First-principles data

Compound, Space group, System, Theory, Result
MoTaTe2S2, P-3m1, -, optB86b-vdW, energy of formation -0.7 eV/atom
Nb6Sr2BaF20, C2/c, neutral vacancy on the Nb sublattice (VNb), r2SCAN, change of the net moment by a vacancy 1 μB
SnSeS, P3m1, -, r2SCAN, net moment 0.0 μB/atom
Nd3La5O12, I212121, vacancy on the O sublattice (VO), "the study of a defect (r2SCAN, against HSE06's band edges)", mid-gap formation energy of an O vacancy at the oxygen-poor limit -1.54 eV
AlRu4Ge3, Pmmm, -, r2SCAN, density 10.01 g/cm³; energy above competing phases 13 meV/atom; cohesive energy 5.43 eV/atom; states at Fermi level 0.21 per eV per atom
Pb4TiO6, Cc, -, HSE06, calculated band gap 3.3 eV
ZrSc3N4, Cmmm, -, r2SCAN+rVV10, volume 11 Å³/atom
NaSbTeO6, P-31c, -, r2SCAN, volume 13 Å³/atom